Simulation summary

According to r²SCAN+rVV10, alpha-BaAl2Ge2 has a modulus of elasticity in shear of 40 GPa and a Young modulus of 97 GPa.

At the DFT-r2SCAN level, Na26Li2Mg24RhBi25 (P2) shows a modulus of elasticity in shear of 14 GPa and a Young modulus of 36 GPa.

At the DFT-r2SCAN level, Ti9B4C7 (R-3m) shows a modulus of elasticity in shear of 209 GPa and a Young modulus of 493 GPa.

At the DFT-r2SCAN level, Cu9Al (Pmmn) shows a modulus of elasticity in shear of 52 GPa and a Young modulus of 140 GPa.